[r²SCAN with HSE06 band edges] calcium metagermanate wollastonite (P-1), Ca_i, under the most favorable growth conditions for the defect (remark: further charges may be stable): formation energy with Fermi level in mid gap = 1.00 eV
[r²SCAN with HSE06 band edges] GeMg2N4Si (Pmn2_1), H_i, under the most favorable growth conditions for the defect: formation energy with Fermi level in mid gap = 1.39 eV